Calculations on Bi on In's site in ZnInGaO4 (R3m) with r2SCAN with HSE06 band edges (remark: a charge may not be stable) yield a zero-phonon line energy E_ZPL for capture of an electron by the defect with charge +2 of 1.61 eV, a structural relaxation energy after a defect of charge +2 captures an electron of 0.91 eV, a mean phonon energy ħω for electron capture at q = +2 of 61 meV, a lower limit on the Huang–Rhys factor for electron capture by a center of charge +2 of 14.8, a classical ΔE_b for nonradiative electron capture at charge +2 of 0.14 eV and a PL band width W(300 K) for electron capture by the +2 state of 0.61 eV.

Calculations on the 4-cation-layer rutile (P42/mnm) TiO2(110) slab in vacuum ((2×1) surface cell of 38 Å², 2 NH3 adsorbed per side) with one-shot HSE06 on r2SCAN+rVV10 orbitals and geometries (remark: not checked against measurements; sensitive to the arrangement of H; the k-mesh can miss a band edge) yield a mean IE of the two faces of 5.42 eV.

With B3LYP-D4/C-PCM with no outer waters, we obtain for aqueous [VO2(OH)2]⁻ (tetrahedral, singlet) a shortest bond length from V to oxo of 1.628 Å, a longest bond length from V to oxo of 1.633 Å and a V–OH distance of 1.829 Å.

With transition-state theory on ωB97M-V//r2SCAN+rVV10, we obtain for the reaction O-BCl2* + H → O-BCl* + HCl (ligand's removal by a hydrogen atom; following O-H* + BCl3 → O-BCl2* + HCl; the grafted B is bonded to one O of the surface) on α-cristobalite SiO2(101) with 4.9 single Si-OH groups per nm² (cell cross-section 1.63 nm² parallel to the surface) (remark: not checked against measurements) a log10 of the number of barrier crossings per second per free site from the gas at 1 Torr, 100 °C of -11.1, a log10 of the number of barrier crossings per second per free site from the gas at 1 Torr, 200 °C of -7.6, a log10 of the number of barrier crossings per second per free site from the gas at 1 Torr, 300 °C of -5.3 and a log10 of the number of barrier crossings per second per free site from the gas at 1 Torr, 400 °C of -3.7.

Calculations on the reaction Li* + F* + HCOOH(g) → Li(HCOO)* + HF(g) at a top Li atom (originally bonded to 5 F) on LiF(100) (1.18 nm² cell) with rev-vdW-DF2//r2SCAN+rVV10 (remark: not checked against measurements) yield a ligand uptake energy (negative = exothermic) of 0.63 eV.

Calculations on the reaction Hf(NEtMe)4 → HfC12H32N4(H)* (in which the surface's O-H bond parts, with what it took from the surface in brackets; Hf(NEtMe)4 = tetrakis(ethylmethylamido)hafnium) at a full inhibitor layer of bis(dimethylamino)dimethylsilane (bound by SiMe2(NMe2)2 + H* → SiC4H12N* + C2H7N; 1.7 per nm²) on OH-terminated amorphous HfO2 (6.7 OH nm⁻²) (1.19 nm² periodic slab, gas held at 10 Pa) with transition-state theory on r2SCAN+rVV10 (remark: not checked against measurements; a product has no bond to the surface, and might desorb; one patch of a glass that a learned potential made; with estimated vibrations) yield a log10 of the back-reaction rate constant in s⁻¹ at 250 °C of 12.7.

Calculations on the aqueous conversion of [Ga(C4H4O4)(H2O)5]⁺ (octahedral, singlet, ligand bound by 1 carboxyl O) to [Ga(C4H5O4)(OH)(H2O)3]⁺ (octahedral, singlet, ligand bound by 2 carboxyl O, protonated at carboxyl O) (balanced by liquid water; ligand, in any protonation state: succinate) with ωB97M-V/SMD//B3LYP-D4 with no outer waters (remark: not checked against measurements) yield a standard free energy change ΔG° at 25 °C of -9.6 kJ/mol.

Calculations on Sr on Ga's site in zinc-blende GaAs (F-43m) (charge -1, Sr relaxed off the site, no free-carrier scattering, 1e20 defects/cm³) with r2SCAN + T-matrix and Boltzmann transport (remark: this method missed its lab check on dopants that give free carriers; the defect's scattering is probably a little low; rough, as an atom is too loosely held to be harmonic) yield an average phonon-defect scattering rate at 0.5 THz of 0.40 ns⁻¹, an average phonon-defect scattering rate at 1 THz of 250 ns⁻¹, an average phonon-defect scattering rate at 1.5 THz of 84 ns⁻¹, an average phonon-defect scattering rate at 2 THz of 94 ns⁻¹, an average phonon-defect scattering rate at 3 THz of 64 ns⁻¹ and an average phonon-defect scattering rate at 4 THz of 29 ns⁻¹.